Computed values

Q: What does r²SCAN give for a Zn atom (bonded to 4 O; 3.70 Å from the defect) at an O vacancy holding two H (charge +2; as one H on metal and a hydroxyl; the missing O was bonded to 3 In and 1 Zn; nearest metals In at 2.1 Å, In at 2.1 Å, In at 2.6 Å, Zn at 2.7 Å and Ga at 3.2 Å) in amorphous InGaZnO4 (cooled at 3 K/ps) (remark: such values missed their lab check; a learned potential made the glass)?
A: The quadrupole coupling C_Q of ⁶⁷Zn is 18.4 MHz and the field-gradient asymmetry η is 0.68.